Crystal, Case, Functional, Remark, Result
the gas-phase silylation Zn(CH3)2 + SiH4 → Zn(SiH3)(CH3) + CH4, -, PBE0-D3(BJ)//ωB97X-D3(BJ), not checked against measurements, ΔH of reaction at 298 K -44.3 kJ mol⁻¹
the gas-phase oxidative addition Pt(CH3)2(cod) + HCl → PtH(CH3)2(cod)Cl, "cod: 1,5-cyclooctadiene", ωB97M-V//ωB97X-D3(BJ), "this method missed its lab check on transition metals' reaction enthalpies; a species has a lower, rearranged form; the path may end in a higher isomer of the product", ΔH of reaction at 298 K -14.1 kJ mol⁻¹; reaction Gibbs energy Δ_rG at 100 °C and 1 bar 39.6 kJ mol⁻¹; reaction Gibbs energy Δ_rG at 200 °C and 1 bar 54.2 kJ mol⁻¹; reaction Gibbs energy Δ_rG at 300 °C and 1 bar 68.9 kJ mol⁻¹; reaction Gibbs energy Δ_rG at 400 °C and 1 bar 83.5 kJ mol⁻¹
the gas-phase ligand exchange Ti(CH3)Cl3 + Si2H6 → TiHCl3 + CH3SiH2SiH3, -, CCSD(T)//ωB97X-D3(BJ), not checked against measurements, ΔH of reaction at 298 K 23.4 kJ mol⁻¹
gas-phase reaction TeH(CF3) → Te + CHF3, -, ωB97M-V//PBE0-D3(BJ), not checked against measurements; spin-orbit coupling is treated only roughly, enthalpy change of the reaction at 298 K 42.2 kJ mol⁻¹; ΔG_r at 298 K and 1 bar 10 kJ mol⁻¹; ΔG_r at 500 K and 1 bar -12 kJ mol⁻¹; ΔG_r at 700 K and 1 bar -33 kJ mol⁻¹
the gas-phase addition MoO2Cl2 + CH3OH → MoO(CH3O)(OH)Cl2, -, r2SCAN-D4//ωB97X-D3(BJ), not checked against measurements, ΔH of reaction at 298 K -42.1 kJ mol⁻¹
gas-phase reaction PH2(NEt2) → PH + HNEt2, -, CCSD(T)//PBE0-D3(BJ), not checked against measurements, enthalpy change of the reaction at 298 K 196.1 kJ mol⁻¹
the gas-phase silylation TiF4 + Si2H6 → Ti(SiH3)F3 + SiH3F, -, CCSD(T)//ωB97X-D3(BJ), not checked against measurements, ΔH of reaction at 298 K 60.3 kJ mol⁻¹
gas-phase reaction GeH4 → GeH2 + H2, -, CCSD(T)//PBE0-D3(BJ), not checked against measurements, enthalpy change of the reaction at 298 K 160.9 kJ mol⁻¹
bimolecular gas-phase abstraction step CH3 + MoOF4 → CH3F + MoOF3, -, PW6B95-D3(BJ)//ωB97X-D3(BJ), the same calculation in ωB97M-V missed its lab check on transition metals' reaction enthalpies, ΔH of reaction at 298 K -45.6 kJ mol⁻¹
gas-phase reaction ScCp2Cl → ScCpCl + Cp, -, r2SCAN+rVV10//PBE0-D3(BJ), not checked against measurements, molar reaction enthalpy at 298 K 404.3 kJ mol⁻¹
gas-phase reaction CH2CHCHCCCH2 → CH2CCHCCCH2 + H, -, RPBE//PBE0-D3(BJ), not checked against measurements, molar reaction enthalpy at 298 K 356.8 kJ mol⁻¹
gas-phase reaction Sn(iPr)(NMe2)3 + H2O → Sn(iPr)(NMe2)2(OH) + HNMe2, -, ωB97M(2)//PBE0-D3(BJ), not checked against measurements, enthalpy change of the reaction at 298 K -27.4 kJ mol⁻¹
CuI + SiH2Cl2 → CuCl + SiH2ClI (gas-phase ligand exchange), -, PW6B95-D3(BJ)//ωB97X-D3(BJ), not checked against measurements, ΔH of reaction at 298 K 61.0 kJ mol⁻¹
the gas-phase reaction SiH3Cl → SiHCl + H2, -, rev-vdW-DF2//PBE0-D3(BJ), not checked against measurements, molar reaction enthalpy at 298 K 178.7 kJ mol⁻¹
MoF6 + AlI3 → MoF5I + AlFI2 (gas-phase ligand exchange), -, r2SCAN-D4//ωB97X-D3(BJ), not checked against measurements, ΔH of reaction at 298 K 0.6 kJ mol⁻¹
gas-phase reaction Rh(acac)(cod) → Rh(cod) + acac, "acac: acetylacetonate, cod: 1,5-cyclooctadiene", ωB97M(2)//PBE0-D3(BJ), not checked against measurements, molar reaction enthalpy at 298 K 446.4 kJ mol⁻¹